Calculated properties

formula, space group, method, phononic thermal conductivity κ_ph parallel to the crystallographic a axis at 300 K from the BTE at the r2SCAN level [W m⁻¹ K⁻¹], phonon thermal conductivity along b at 300 K from r²SCAN Boltzmann transport calculations [W m⁻¹ K⁻¹], "lattice thermal conductivity along the c axis at 300 K (BTE, r2SCAN) [W m⁻¹ K⁻¹]", "MFP below which phonons contribute 50% of κ_lat at 300 K (r²SCAN, BTE) [nm]", mean κ_lat at 300 K with no phonon–isotope scattering (r2SCAN phonon BTE) [W m⁻¹ K⁻¹], relative weight of four-phonon processes in the scattering of heat-conducting phonons at 300 K (r2SCAN Boltzmann transport) [%]
chalcopyrite magnesium silicon diphosphide, No. 122, r2SCAN+rVV10, 25.86, 25.86, 24.68, 182.8, 26.05, 6.8
CdMg2S2Se, No. 36, r2SCAN, 5.91, 6.62, 8.08, 152.4, 7.04, 12.0